Computed values

Compound	Space group	System	Theory	Remark	Result	lab value
YZnIn	P6₃/mmc	-	AM05	doubtful: it includes the strain energy of another functional's geometry	formation enthalpy -0.49 eV atom⁻¹	-
MnGeO₃	R32	-	SevenNet-l3i5 (machine-learned potential)	not the ground state	C44 64.13 GPa; Hill-averaged Poisson ratio 0.345; longitudinal sound speed in the polycrystalline material 6.860 km/s; transverse wave speed c_T in a polycrystalline solid 3.337 km/s; Θ_D (elastic) 504.4 K	MnGeO3 (ilmenite structure, R-3): longitudinal speed of sound = 6.96 km/s (polycrystal), transverse speed of sound = 3.61 km/s (polycrystal); MnGeO3 (orthopyroxene (enstatite type), Pbca): Debye temperature = 230 K (calorimetric, from heat capacity between 15.6 and 29 K)
LuAgMo₂O₈	P3̄m1	at 20 GPa	r²SCAN+SOC	-	electron effective mass 1.40 m_e	-
Ir3CuN	Pm-3m	-	PBEsol	-	compression modulus 293 GPa	-